Computed values

noncrystalline Ta2O5 surface with 4.7 OH per 100 Å², etch step *Ta + *OH + HF(g) + H2O(g) → *Ta-F + H2O(g) + H2O(g) (HF turning OH into H2O, with H2O as the proton's relay), at a site with one Ta that starts bonded to O at 1.88, O at 1.89, O at 1.90, O at 1.91 and O at 2.05 Å, 1.27 nm² cell by HSE06-D3(BJ)//r²SCAN+rVV10 (remark: not checked against measurements; a better way to the gas may need less; one patch of a glass that a learned potential made; the saddle may be that of another motion; the surface is metastable, as it has a lower form) -> overall activation energy (maximum energy rise from any state to any later state, desorption included) 1.45 eV
inward diffusion of H at the Al/Ru-terminated RuAl(110) surface, 1.3 H atoms/nm², from its most stable site up to 2.15 Å deep to that 2.15 to 4.3 Å deep by RPBE on rescaled rev-vdW-DF2 geometries (remark: not checked against measurements) -> energy barrier for the entire pathway, neglecting zero-point vibrational energy 0.24 eV
monoclinic ZrO2(-111) bearing 4.5 bridging OH per nm² (hydroxylated), reaction O-H* + Ta(NMe2)5 → O-Ta(NMe2)4* + HNMe2 (first ligand exchange), periodic cell with a 1.33 nm² cross section by r²SCAN+rVV10 (remark: this method missed its lab check on barriers; the path ends above the lowest product, and the step's own rise may be far lower) -> overall activation energy (maximum energy increase from any state to any later state, including desorption) 0.90 eV
H-covered Ge(001)-2×1, reaction GeH3(g) + H* → GeH4(g) (abstraction by a radical) at a surface Ge atom, 2.56 nm² cell by rev-vdW-DF2//r²SCAN+rVV10 (remark: r2SCAN+rVV10 missed its lab check on barriers; no saddle was found; the barrier from the intact adsorbed state is unknown) -> overall activation energy, largest rise from any state to a later one, with desorption included 0.21 eV
ZnF2 surface with (110) orientation, ligand transfer F* + NbCl5 → Cl* + NbFCl4, which hands Cl to a top Zn atom (originally bonded to 5 F), lateral cell area of 1.65 nm² by r²SCAN+rVV10 (remark: this method missed its lab check on barriers; a higher saddle may lie on the way; a lower path may exist; a more strongly bound state lies off this path; the product has a lower form; the saddle may be that of another motion) -> overall energy barrier, desorption included (largest energy rise from any state to any later state) 1.85 eV
fluorinated wurtzite ZnO (10-10) surface with an F coverage of 11.9 nm⁻², ligand transfer F* + CH3COCl → Cl* + CH3COF, which hands Cl to a top Zn atom (originally bonded to 4 F and 1 O), lateral cell area of 1.34 nm² by ωB97M-V//r²SCAN+rVV10 (remark: r2SCAN+rVV10 missed its lab check on barriers; a higher saddle may lie on the way; a more strongly bound state lies off this path; the barrier may be largely the molecule's release from another site; the surface is metastable, as it has a lower form) -> overall energy barrier, desorption included (largest energy rise from any state to any later state) 0.41 eV
six-coordinate site of α-AlF3(01-12), ligand transfer F* + Sn(acac)2 → acac* + SnF(acac), which hands acac to a top Al atom (originally bonded to 6 F), lateral cell area of 1.92 nm² by ωB97M-V//r²SCAN+rVV10 (remark: r2SCAN+rVV10 missed its lab check on barriers; a lower path may exist; the product has a lower form; the saddle may be that of another motion) -> overall energy barrier, desorption included (largest energy rise from any state to any later state) 2.77 eV
bulkward diffusion of O at C54-phase TiSi2(131) (Si/Ti termination), axes chosen so that a < b < c, 1.4 oxygen atoms per square nanometre, from its most stable site on the surface to its most stable site down to 2.15 Å below by BEEF-vdW on rescaled rev-vdW-DF2 geometries (remark: not checked against measurements) -> energy barrier for the entire pathway, neglecting zero-point vibrational energy 2.32 eV
α-cristobalite SiO2(101) with a single-silanol density of 4.9 nm⁻², reaction Ge-O-H* + Zr(NMe2)4 → Ge-O-Zr(NMe2)3* + HNMe2 (next cycle's ligand exchange; following O-H* + GeCl4 → O-GeCl3* + HCl and then O-GeCl3* + H2O → O-GeCl2(OH)* + HCl and then O-GeCl2(OH)* + H2O → O-GeCl(OH)2* + HCl and then O-GeCl(OH)2* + H2O → O-Ge(OH)3* + HCl; the grafted Ge is bonded to one O of the surface), periodic cell with a 1.63 nm² cross section by rev-vdW-DF2//r²SCAN+rVV10 (remark: r2SCAN+rVV10 missed its lab check on barriers; no saddle was found; the barrier from the intact adsorbed state is unknown) -> overall activation energy (maximum energy increase from any state to any later state, including desorption) 0.57 eV
inward diffusion of O at the W(100) surface, 1.2 O atoms/nm², from its most stable site on the surface to that up to 2.15 Å deep by BEEF-vdW on rescaled rev-vdW-DF2 geometries (remark: the same calculation in rev-vdW-DF2 missed its lab check) -> energy barrier for the entire pathway, neglecting zero-point vibrational energy 4.99 eV
inward diffusion of C at the Al-terminated γ-TiAl(110) surface, indices of the four-atom cell, 1.5 C atoms/nm², from its most stable site on the surface to that up to 2.15 Å deep by r²SCAN+rVV10 on rescaled rev-vdW-DF2 geometries (remark: not checked against measurements; the slab may have a lower magnetic state) -> energy barrier for the entire pathway, neglecting zero-point vibrational energy 1.49 eV
LiF surface with (100) orientation, ligand transfer F* + BF2Cl → Cl* + BF3, which hands Cl to a top Li atom (originally bonded to 5 F), lateral cell area of 1.18 nm² by HSE06-D3(BJ)//r²SCAN+rVV10 (remark: r2SCAN+rVV10 missed its lab check on barriers; a lower path may exist; the product has a lower form; the saddle may be that of another motion) -> overall energy barrier, desorption included (largest energy rise from any state to any later state) 2.20 eV
inward diffusion of N at the Si-terminated tetragonal WSi2(112) surface, the most weakly bound atom of an adsorbed layer of 9.7 N atoms/nm² (8 per cell), with the others left on the surface, from its most stable site on the surface to that up to 2.15 Å deep by RPBE on rescaled rev-vdW-DF2 geometries (remark: not checked against measurements; the layer reconstructs the surface, and other reconstructions may be lower; metastable, as a structure with one of the layer's atoms under the surface lies lower; the highest saddle may be that of a move along the surface) -> energy barrier for the entire pathway, neglecting zero-point vibrational energy 1.40 eV
hydroxylated β-Ga2O3(010) surface (5.8 terminal OH nm⁻², 5.8 bridging OH nm⁻²), reaction O-Sn(iPr)(NMe2)2* + H2O → O-Sn(iPr)(NMe2)(OH)* + HNMe2 (co-reactant's ligand exchange; following O-H* + Sn(iPr)(NMe2)3 → O-Sn(iPr)(NMe2)2* + HNMe2; the grafted Sn is bonded to one O and two OH of the surface), 1.37 nm² slab cell by HSE06-D3(BJ)//r²SCAN+rVV10 (remark: r2SCAN+rVV10 missed its lab check on barriers; a barrierless path may exist; a higher saddle may lie on the way; other bonds change too; the barrier may be largely the molecule's release from another site; the path ends above the lowest product, and the step's own rise may be far lower; the reference surface relaxed to a lower form) -> overall activation energy, largest rise from any state to a later one, with desorption included 1.16 eV
outward migration of oxygen at the Al/Ir-terminated (110) surface of IrAl, O coverage 5.9 atoms/nm² (3 per cell), most weakly bound atom moving from its most stable subsurface site (depth ≤ 2.15 Å) to its most stable surface site, the rest staying adsorbed by rev-vdW-DF2 (remark: not checked against measurements; metastable, as a structure with another adatom moved lies lower; the saddle leads to a state with another adatom moved) -> energy barrier for the entire pathway, neglecting zero-point vibrational energy 0.12 eV
outward diffusion of O at the TiN(100) surface, 1.4 O atoms/nm², from the lowest-energy site at a depth of 2.15–4.3 Å to the lowest-energy site within 2.15 Å below the surface by r²SCAN+rVV10 on rescaled rev-vdW-DF2 geometries (remark: not checked against measurements) -> energy barrier for the entire pathway, neglecting zero-point vibrational energy 2.15 eV
hydrogen in-diffusion at Mo(100), 15.1 H/nm² (12/cell), weakest-bound adatom, surface → subsurface (≤ 2.15 Å deep), most stable site of each, rest on the surface by RPBE on rescaled rev-vdW-DF2 geometries (remark: not checked against measurements) -> energy barrier for the entire pathway, neglecting zero-point vibrational energy 1.08 eV
H-terminated Si(111) (one H per surface Si atom), etch step (*Si)GeH2Cl + H(g) → *Si• + GeH3Cl(g) (H• breaking the last Ge-Si back bond, from the Ge side), periodic slab with a lateral area of 1.15 nm² by RPBE//r²SCAN+rVV10 (remark: r2SCAN+rVV10 missed its lab check on barriers; for an etchant aimed at that atom, though a free one may go elsewhere; no saddle was found; semilocal DFT tends to lower or remove radicals' barriers) -> overall activation energy (maximum energy rise from any state to any later state, desorption included) 0.00 eV
GaF3(01-12) with one added GaF3 unit, ligand transfer F* + SiCl2(CH3)2 → Cl* + SiFCl(CH3)2, which hands Cl to the added Ga atom (originally bonded to 6 F), lateral cell area of 2.01 nm² by ωB97M-V//r²SCAN+rVV10 (remark: r2SCAN+rVV10 missed its lab check on barriers; a bond has opened before the start, over an unknown barrier; a higher saddle may lie on the way; a more strongly bound state lies off this path; includes a rearrangement after desorption; the barrier may be largely the molecule's release from another site) -> overall energy barrier, desorption included (largest energy rise from any state to any later state) 1.22 eV
clean zincblende ZnS(110), etch step *Zn + *SH + HCl(g) → *Zn-Cl + H2S(g) (HCl turning SH into H2S; once the site has reacted with 1 HCl), lateral cell area of 1.22 nm² by RPBE//r²SCAN+rVV10 (remark: not checked against measurements; a barrierless path may exist; a better way to the gas may need less; a higher saddle may lie on the way) -> overall energy barrier, desorption included (largest energy rise from any state to any later state) 0.86 eV
m-HfO2(-111) surface with mixed hydroxylation, 2.3 bridging and 2.3 terminal OH per nm², reaction O-H* + O-Hf(OMe)3* → (O)2Hf(OMe)2* + MeOH (later ligand exchange; following O-H* + Hf(OMe)4 → O-Hf(OMe)3* + MeOH; the grafted Hf is bonded to two O of the surface), 1.31 nm² slab cell by r²SCAN+rVV10 (remark: this method missed its lab check on barriers; the path ends above the lowest product, and the step's own rise may be far lower) -> overall activation energy, largest rise from any state to a later one, with desorption included 3.51 eV
InF3 surface with (01-12) orientation, ligand transfer F* + Zn(CH3)2 → CH3* + ZnF(CH3), which hands CH3 to a top In atom (originally bonded to 6 F), lateral cell area of 1.17 nm² by HSE06-D3(BJ)//r²SCAN+rVV10 (remark: r2SCAN+rVV10 missed its lab check on barriers; a barrierless path may exist; a lower path may exist; the product has a lower form; the saddle may be that of another motion) -> overall energy barrier, desorption included (largest energy rise from any state to any later state) 2.06 eV
inward diffusion of C at the ferromagnetic Co(0001) surface, 2.1 C atoms/nm², from the lowest-energy site within 2.15 Å below the surface to the lowest-energy site at a depth of 2.15–4.3 Å by rev-vdW-DF2 (remark: this method missed its lab check; a lower route may have been missed) -> energy barrier for the entire pathway, neglecting zero-point vibrational energy 1.81 eV, ZPE-corrected barrier minus uncorrected barrier -0.02 eV, attempt frequency ν_0 (T = 300 °C) 8e+12 s⁻¹
B out-diffusion at Si-terminated PtSi(011), a, b, c labelled so that b < a < c, 1.3 B atoms per square nanometre, from the lowest-energy site no deeper than 2.37 Å to the lowest-energy site on the surface by rev-vdW-DF2 (remark: not checked against measurements; a host atom moved far off its site; a lower route may have been missed; the saddle leads to a state with a displaced host atom) -> energy barrier for the entire pathway, neglecting zero-point vibrational energy 0.70 eV, ZPE-corrected barrier minus uncorrected barrier -0.05 eV, attempt frequency ν_0 (T = 300 °C) 1.3e+13 s⁻¹